DFT results

| Compound | Symmetry | Method | Result |
|---|---|---|---|
| hexagonal CoTi₆As₂ | P-62m | r²SCAN | electrons per atom (filled shells, As 4p) 3.9; band centre from the Fermi level (filled shells, As 4p) -4.15 eV |
| rhombohedral CuIrCo₂Hf₄ | R-3m | r²SCAN | electrons per atom (filled shells, Cu 3d) 9.6; band centre from the Fermi level (filled shells, Cu 3d) -3.57 eV |
| cubic CdCaCs₂Cl₆ | Fm-3m | r2SCAN+rVV10 | electrons per atom (filled shells, Cs 5p) 6.0; band centre from the valence band top (filled shells, Cs 5p) -5.76 eV; electrons per atom (filled shells, Cd 4d) 10; band centre from the valence band top (filled shells, Cd 4d) -6.32 eV; electrons per atom (filled shells, Cl 3p) 5.8; band centre from the valence band top (filled shells, Cl 3p) -0.96 eV |
| Mg3Ir2PdIn3 | P-62m | r²SCAN | electrons per atom (filled shells, In 5p) 2.5; band centre from the Fermi level (filled shells, In 5p) -3.43 eV |